ordered Cd$_{0.5}$Hg$_{0.5}$O (P4/mmm), uniaxial strain ∥ [100]: +2.25% by SevenNet-l3i5 (machine-learned potential) → E$_{strained}$ − E$_{unstrained}$ 1.865 meV per atom, uniaxial normal stress (compression negative) 1.829 GPa
CoIr$_2$Ru (C2/m), (001)-plane biaxial strain: -0.8% by MACE-MPA-0 (machine-learned potential) → E$_{strained}$ − E$_{unstrained}$ 3.423 meV per atom, average in-plane stress (tensile positive) -5.111 GPa
MgAu2Al (P63/mmc), -1% uniaxial strain along [0001] by MACE-MPA-0 (machine-learned potential) → E$_{strained}$ − E$_{unstrained}$ 0.546 meV per atom, uniaxial normal stress (compression negative) -0.981 GPa
ordered Sn$_{0.3}$Si$_{0.7}$ (R3m), -2.4% (0001) biaxial strain, out-of-plane dimension fixed by r2SCAN meta-GGA → E$_{strained}$ − E$_{unstrained}$ 16.97 meV per atom, average in-plane stress (tensile positive) -4.919 GPa
Ni3Cu3Sn2 (Pmm2), -1% uniaxial strain along [001] by MACE-MPA-0 (machine-learned potential) → E$_{strained}$ − E$_{unstrained}$ 0.481 meV per atom, uniaxial normal stress (compression negative) -1.113 GPa
ordered Mg$_{0.5}$Zn$_{0.5}$O (R$\bar{3}$m), uniaxial strain ∥ [0001]: +2.4% by MACE-MPA-0 (machine-learned potential) → E$_{strained}$ − E$_{unstrained}$ 4.542 meV per atom, uniaxial normal stress (compression negative) 6.150 GPa
InSc$_4$YN$_6$ (Amm2), (001)-plane biaxial strain: +2.4% by r2SCAN meta-GGA → E$_{strained}$ − E$_{unstrained}$ 9.624 meV per atom, average in-plane stress (tensile positive) 4.452 GPa
TiS$_2$ (titanium disulphide) (P$\bar{3}$m1), (0001)-plane biaxial strain: +3% by optB88-vdW → E$_{strained}$ − E$_{unstrained}$ 16.22 meV per atom, average in-plane stress (tensile positive) 4.487 GPa
antifluorite Li2S (Fm-3m), +3.6% biaxial strain in the (110) plane, other dimensions held by SevenNet-l3i5 (machine-learned potential) → E$_{strained}$ − E$_{unstrained}$ 11.08 meV per atom, average in-plane stress (tensile positive) 2.877 GPa
Cd4SSe2Te (Pmm2), +1% uniaxial strain along [010] by optB88-vdW → E$_{strained}$ − E$_{unstrained}$ 0.367 meV per atom, uniaxial normal stress (compression negative) 0.385 GPa
Sr2HfRuO6 (I4/m), -2.4% uniaxial strain along [110] by SevenNet-l3i5 (machine-learned potential) → E$_{strained}$ − E$_{unstrained}$ 5.878 meV per atom, uniaxial normal stress (compression negative) -5.955 GPa
Ge$_2$InGaTe$_5$ (P3m1), (0001)-plane biaxial strain: +1.5% by rev-vdW-DF2 → E$_{strained}$ − E$_{unstrained}$ 2.566 meV per atom, average in-plane stress (tensile positive) 0.980 GPa
CaSrAsI (Pmm2), (001)-plane biaxial strain: -0.5% by PET-OMat-S+D3(BJ) (machine-learned potential) → E$_{strained}$ − E$_{unstrained}$ 0.100 meV per atom, average in-plane stress (tensile positive) -0.073 GPa
Cu$_7$Ir (P4/mmm), uniaxial strain ∥ [110]: -0.75% by SevenNet-l3i5 (machine-learned potential) → E$_{strained}$ − E$_{unstrained}$ 0.285 meV per atom, uniaxial normal stress (compression negative) -1.007 GPa
CuMn$_3$As$_2$ (P4mm), +3.6% [110] uniaxial strain, lateral dimensions fixed by PET-OMat-S (machine-learned potential) → E$_{strained}$ − E$_{unstrained}$ 9.887 meV per atom, uniaxial normal stress (compression negative) 5.937 GPa
ZnSiN2 (P3m1), +2.4% biaxial strain in the (0001) plane by DFT-LDA → E$_{strained}$ − E$_{unstrained}$ 14.65 meV per atom, average in-plane stress (tensile positive) 9.287 GPa
In$_6$SbBi$_5$ (Pmm2), (001)-plane biaxial strain: +2% by DFT (PBE) → E$_{strained}$ − E$_{unstrained}$ 4.728 meV per atom, average in-plane stress (tensile positive) 1.210 GPa
SnSi$_3$CGe$_3$ (Cm), (001)-plane biaxial strain: -1.5% by GFN1-xTB (tight binding) → E$_{strained}$ − E$_{unstrained}$ 3.931 meV per atom, average in-plane stress (tensile positive) -2.047 GPa
MoWS$_2$Te$_2$ (P3m1), +6.75% [1$\bar{1}$00]/[11$\bar{2}$0] shear strain by optB88-vdW → E$_{strained}$ − E$_{unstrained}$ 19.94 meV per atom, shear stress τ 4.169 GPa
W$_2$CsO$_6$ (Fd$\bar{3}$m), (001)-plane biaxial strain: -1% by PET-OMat-S (machine-learned potential) → E$_{strained}$ − E$_{unstrained}$ 2.347 meV per atom, average in-plane stress (tensile positive) -2.360 GPa
orthorhombic platinum monosilicide, uniaxial strain ∥ [100]: +1% by PET-OMAD-S (machine-learned potential) → E$_{strained}$ − E$_{unstrained}$ 0.581 meV per atom, uniaxial normal stress (compression negative) 1.284 GPa
ZnHgSeTe (P2), (001)-plane biaxial strain: +3% by MACE-MPA-0 (machine-learned potential) → E$_{strained}$ − E$_{unstrained}$ 6.686 meV per atom, average in-plane stress (tensile positive) 1.232 GPa
ordered Sn$_{0.5}$Ge$_{0.25}$Si$_{0.25}$ (Pm), uniaxial strain ∥ [001]: -1% by r2SCAN meta-GGA → E$_{strained}$ − E$_{unstrained}$ 1.058 meV per atom, uniaxial normal stress (compression negative) -1.182 GPa
AgCo (P$\bar{6}$m2), (11$\bar{2}$0)-plane biaxial strain: -3% by MACE-MPA-0 (machine-learned potential) → E$_{strained}$ − E$_{unstrained}$ 14.88 meV per atom, average in-plane stress (tensile positive) -5.165 GPa